Calculated properties

compound  system  theory  remark  electrical resistivity at T = 295 K for a square cross-section interconnect line with 5 nm width [uOhm cm]  electrical resistivity at T = 295 K for a square cross-section interconnect line with 10 nm width [uOhm cm]  electrical resistivity at T = 295 K for a square cross-section interconnect line with 20 nm width [uOhm cm]
orthorhombic Ni3Sb  (011) top surface, current in that plane and perpendicular to [100], single crystal with fully diffuse surfaces, with the a axis shorter than b  r²SCAN + a Boltzmann size-effect model  not checked against measurements; its bulk resistivity comes from a calculation that missed its lab check  32.2  22.9  18.1